DFT results

Within r2SCAN+rVV10, initially bare tetragonal SrTiO3(001), SrO-ended, after adsorbing 14.9 HCl per nm² (1.21 nm² cell) (remark: a lower structure may exist; a rebuilt layer, which a real surface needn't reach) is found to have a mean Bader charge (added Cl bonded to 3 Sr, with at least one of those over 0.6 Å above it) of -0.79 e and a mean Cl-Sr bond length (added Cl bonded to 3 Sr, with at least one of those over 0.6 Å above it) of 3.021 Å. the (11-20) face of 4H-SiC, initially bare, after adsorbing 11.2 HF per square nanometre (1.07 nm² cell) was studied in r2SCAN+rVV10 (remark: a rebuilt layer, which a real surface needn't reach), where its mean Bader charge (added F bonded to 1 Si) equals -0.87 e and its mean F-Si bond length (added F bonded to 1 Si) equals 1.595 Å.